DFT results

| Crystal | Symmetry | Case | Theory | Result |
|---|---|---|---|---|
| nickel(II) stannate (NiSnO3) | #161 | - | PBEsol | formation energy -1.32 eV per atom |
| ordered Sn0.25Ge0.75 | #160 | uniaxial strain ε = -1% along [0001] | PBEsol | mean transverse strain 0.202 % |
| ordered AlAs0.75P0.25 | #156 | - | PBEsol | formation energy -0.46 eV per atom |
| Sn2GeSiO8 | #6 | +0.5% biaxial strain parallel to (001) | PBE | volume 10.7 Å³ per atom |